[GGA-PBEsol] Hf2CN in P4/nmm, no. 129: atomic volume = 12 Å3/atom
[HSE] cesium magnesium thallium chloride CsMgTlCl6 in P312, no. 149: theoretical smallest valence-to-conduction band gap at the same k-point = 3.767 eV
[r2SCAN+rVV10] MnCoPd2Ni8 in I4mm: theoretical energy gap = 0.0 eV
[DFT-LDA] Zn3MgS2Te2 in Pm, no. 6, neutral antisite Mg on the Zn sublattice (site 1 of 3), 32-atom supercell, elemental reference states: E_f = -0.7 eV